Simulation summary

Within r2SCAN, VNiRhZn (space group P4mm) is found to have a site-resolved magnetic moment (V) of 1.16 μ_B, a site-resolved magnetic moment (Ni) of 0.62 μ_B and a site-resolved magnetic moment (Rh) of 0.12 μ_B.

C20H14F2 (space group P21/c) was studied in r²SCAN+rVV10, where its ΔH_f equals -0.14 eV/atom.

K3LuIr2O9 (space group P63/mmc) was studied in r2SCAN, where its EFG V_zz (Lu) equals 6.10 ×10²¹ V/m², its EFG asymmetry parameter η at the Lu site equals 0.00, its magnitude of C_Q(Lu) equals 515 MHz and its highest Lu NQR frequency equals 110 MHz.

Within r2SCAN, YPd4In2Al (space group R-3m) is found to have a ΔH_f of -0.76 eV/atom.

Within r²SCAN+U+rVV10, Cu2CoCl5 (space group Cm) is found to have a magnitude of C_Q(Co) of 74.2 MHz and a highest Co NQR frequency of 15.4 MHz.

Sc2Pd3Si4 (space group Cmce) was studied in r2SCAN, where its electronic density of states at the Fermi level N(E_F) equals 0.42 per eV per atom.

CsGdCdTe3 (space group Cmcm) was studied in r²SCAN+rVV10 shifted to the HSE06 gap, where its n (E ∥ a, λ = 589 nm) equals 2.87, its refractive index along the b axis at 589 nm equals 2.63 and its n (E ∥ c, λ = 589 nm) equals 2.87.

Sr5Mn5O13 (space group P4/m) was studied in r²SCAN+U, where its elastic constant C11 equals 218 GPa, its elastic constant C12 equals 74.3 GPa, its elastic constant C13 equals 86.7 GPa, its elastic constant C33 equals 285 GPa, its elastic constant C44 equals 96.5 GPa and its elastic constant C66 equals 86.7 GPa.

Within r2SCAN, HfZr2Rh2PdAl3 (space group Amm2) is found to have a bulk modulus K of 158 GPa.

Within r2SCAN, Ag3Au4In (space group I4/mmm) is found to have an Ag-4d N(E_F) per eV per Ag atom of 0.039, an Au-5d N(E_F) per eV per Au atom of 0.078, an In-5s N(E_F) per eV per In atom of 0.14 and an In-5p N(E_F) per eV per In atom of 0.37.

K2TeO3 (space group P-3) was studied in r2SCAN, where its calculated min. direct gap (incl. SOC) equals 4.13 eV.

Within r2SCAN, Mg4PtAg3 (space group P4/mmm) is found to have a Pt-5d N(E_F) per eV per Pt atom of 0.19 and an Ag-4d N(E_F) per eV per Ag atom of 0.028.